Simulation summary

According to transition-state theory on HSE06-D3(BJ)//r2SCAN+rVV10, the etch step (*O)SiCl3 + HCl(g) + H2O(g) → *OH + H2O(g) + SiCl4(g) (HCl breaking the last Si-O back bond, with H2O as the proton's relay; once the site has reacted with 2 HCl) on OH-functionalized amorphous SiO2 at 4.1 OH/nm² (attack on the 1.61 Å bond of the Si with pre-reaction bonds to O (1.61 Å) and Cl (2.01, 2.03, 2.04 Å), in a cell of 1.45 nm²) (remark: r2SCAN+rVV10 missed its lab check on barriers; a proton is already shared or passed in the adsorbed state; one patch of a glass that a learned potential made; one site of one small amorphous model; the products lie above the transition state; the surface is metastable, as it has a lower form) has a log10 of the rate constant in s⁻¹ for reaction from the adsorbed state at 25 °C of -11.2, a log10 of the rate constant in s⁻¹ for reaction from the adsorbed state at 250 °C of -1.2 and a log10 of the rate constant in s⁻¹ for reaction from the adsorbed state at 600 °C of 4.1. At the r²SCAN level, W [Im-3m, cubic] (under [221] uniaxial tensile stress) shows a volumetric strain at a tensile strain of 30% of 13.0 %. At the HSE06+rVV10 on r2SCAN+rVV10 geometries level, one Fe adatom on free-standing 1L 1H-MoS2 with one substitutional Nb (Nb_Mo) (adatom at its adsorption site, supercell with 81 sheet atoms) shows a HOMO level, with the atom-side vacuum level as zero of -5.60 eV and a LUMO energy referenced to vacuum at the atom-bearing face of -3.91 eV. According to r2SCAN+rVV10, one Pb atom on free-standing monolayer h-BN with a four-atom hole (one B and its three neighbours) (remark: not checked against measurements; the path didn't fully converge; assumes that the spin changes freely) has a permeation barrier across the sheet, referenced to the landing site of 3.06 eV. At the HSE06 level, a Ni interstitial defect (Ni(i)) in wurtzite GaN [P63mc, hexagonal] (spin state with total moment 1 μB for defect charge +1 and 0 μB for defect charge 0) (remark: such barriers missed their lab check, and real ones can be far lower) shows an activation barrier for capture of an electron at charge +1, Marcus model of 0.00 eV and a hole capture barrier from Marcus theory (initial charge state 0) of 0.74 eV. At the HSE06 level, a substitutional chlorine impurity (Cl_O) in amorphous In-Ga-Zn-O of composition In:Ga:Zn = 1:3:6 (parent site O, CN = 4: Ga (1.83 Å), Zn (1.94, 1.94, 2.40 Å)) (remark: a learned potential made the glass; not checked against measurements; one site in one model; includes a lasting rearrangement of the glass) shows a transition level ε(+1/-1) measured down from the CBM of -0.68 eV. According to scalar-relativistic PBE0, the Ge + In system (two neutral atoms in free space) (pair energy minus the sum of the isolated-atom energies, lowest state found) (remark: not checked against measurements) has an interatomic potential energy U(r) at r = 1.4 Å of 28.36 eV, an interatomic potential energy U(r) at r = 1.5 Å of 18.21 eV, an interatomic potential energy U(r) at r = 1.6 Å of 11.52 eV, an interatomic potential energy U(r) at r = 1.8 Å of 4.054 eV, an interatomic potential energy U(r) at r = 2 Å of 0.652 eV and an interatomic potential energy U(r) at r = 2.2 Å of -1.212 eV. According to HSE06 on r2SCAN geometries, an In atom (bonded to 5 O; 3.90 Å from the defect) at an O vacancy (charge +2; the missing O was bonded to 2 In and 1 Zn; nearest metals In at 2.5 Å, Zn at 2.6 Å, In at 2.7 Å, Ga at 3.3 Å and Ga at 3.6 Å) in InGaZnO4 (amorphous, low density, 4.75 g/cm³) (remark: such values missed their lab check, which had only other elements; a learned potential made the glass; the structure isn't a minimum in HSE06; includes a lasting rearrangement of the glass; the sign means little, as η is near 1) has a ¹¹⁵In quadrupole coupling C_Q (eQV_zz/h) of -131 MHz. At the optB88-vdW//rev-vdW-DF2 level, the reaction RuCp2* + O* → Ru(cyclo[CCHCHCHCH])(Cp)* + OH* on Ru(0001) precovered with 10.1 O per nm² (in-plane cell area 1.59 nm²) (remark: the same calculation in rev-vdW-DF2 missed its lab check on clean surfaces' barriers; includes a transfer of charge that depends on the cell, and is probably overstated) shows an activation energy relative to the separately adsorbed reactants of 1.22 eV. At the ωB97M-V//ωB97X-D3(BJ) level, the gas-phase dissociation GeMe(SiH3)⁻ → GeMe⁻ + SiH3 (remark: not checked against measurements) shows a D(0 K) of 2.94 eV. According to ωB97M-V//ωB97X-D3(BJ), gaseous Mo(EtCp)2 (name: bis(ethylcyclopentadienyl)molybdenum) has a vertical ionization energy of 5.77 eV and an adiabatic IP of 5.65 eV. At the HSE06 level, interstitial H near the interface of amorphous Al2O3 on amorphous SiO2 (2.1 Å into the amorphous Al2O3 from interface 1, bonded to 1 O at charge +1, bonded to 2 Al at charge -1) (remark: one site in one model; its depth differs with its charge) shows a net spin magnetic moment in charge state -1 of 0.00 Bohr magnetons, a distance from the H atom to its nearest bonded neighbor, Al, in the -1 charge state of 1.684 Å and an IAO charge on the hydrogen atom (q = -1) of -0.28 e. According to PBEsol ΔSCF on r2SCAN geometries, a defect pair of a Pt substitutional and a S substitutional (Pt(Si)–S(Si)) in Si-I (charge +2, atom: Si with 3 Si at 2.34 to 2.36 Å and 1 S at 2.35 Å, 2.4 Å from the defect) (remark: such values missed their lab check; one k-point can split like atoms by about 0.3 eV; the frozen core may make Si's shifts 10 to 20% too large; less sure, as charge may have moved towards the hole) has a change in silicon 2p binding energy from its perfect-crystal value of 1.27 eV. According to RPBE, diffusion of the Si vacancy along the (131) twin boundary in C54 TiSi2 (with a the shortest axis and c the longest) (remark: not checked against measurements) has a barrier height for diffusive migration along [10-1] of 0.99 eV, a migration barrier in the plane, perpendicular to [10-1] of 1.19 eV, a lowest-direction migration energy relative to bulk of 0.58 eV and a migration barrier in the easiest direction minus the bulk's, plus the segregation energy of -0.58 eV. According to HSE06, tetragonal P42/nmc ZrO2 with Ga substituting 6.25% of the cation sites and F substituting 3.12% of the anion sites (zero pressure, one Zr30Ga2O62F2 SQS) (remark: not checked against measurements; the tetragonal cell is distorted, and is tetragonal only on average) has a smallest of the three pseudocubic lattice parameters of 5.085 Å, a median of the three pseudocubic lattice parameters of 5.088 Å and a length of the longest pseudocubic cell edge of 5.251 Å. According to r2SCAN+rVV10, Yb-doped tetragonal (P42/nmc) HfO2 with Yb on 12.5% of cation sites and compensating vacancies on 3.12% of O sites (zero pressure, one Hf28Yb4O62 SQS) (remark: this method missed its lab check; the tetragonal cell is distorted, and is tetragonal only on average) has a relative energy with respect to the ferroelectric Pca2_1 phase of -10.2 meV per formula unit.